Computed values

## Ti4Ga2AlGe5 [I-4m2], interstitial S
DFT (r2SCAN) results
binding energy of one added S atom: -1.27 eV
volume that one added S atom takes up: 24.1 Å³
change of the cell's net moment with one S atom added: 0.00 μB

## V₃GaC₂ [P6₃/mmc], sulfur interstitial
DFT (r2SCAN) results
binding energy of one added S atom: -2.91 eV
volume that one added S atom takes up: 19.0 Å³
change of the cell's net moment with one S atom added: 0.00 μB

## dititanium carbide (Ti₂C) [Fd3̄m], sulfur interstitial
DFT (r2SCAN) results
binding energy of one added S atom: 2.95 eV
volume that one added S atom takes up: 13.8 Å³
change of the cell's net moment with one S atom added: 0.00 μB

## Mo₂Si [I4/mcm], sulfur interstitial
DFT (r2SCAN) results
binding energy of one added S atom: -3.03 eV
volume that one added S atom takes up: 18.1 Å³
change of the cell's net moment with one S atom added: 0.00 μB

## Zr3Zn2O [P4132], interstitial S
DFT (r2SCAN) results
remark: with the framework broken
binding energy of one added S atom: 0.32 eV

## Pd₁₆B₃ [C2/c], sulfur interstitial
DFT (r2SCAN) results
binding energy of one added S atom: -0.65 eV
volume that one added S atom takes up: 18.9 Å³
change of the cell's net moment with one S atom added: 0.00 μB

## TiPtSi [Pnma], sulfur interstitial
DFT (r2SCAN) results
binding energy of one added S atom: -3.34 eV
volume that one added S atom takes up: 19.4 Å³
change of the cell's net moment with one S atom added: 0.00 μB

## GaTi4N3 [P63/mmc], interstitial S
DFT (r2SCAN) results
binding energy of one added S atom: -2.04 eV
volume that one added S atom takes up: 15.2 Å³
change of the cell's net moment with one S atom added: 0.00 μB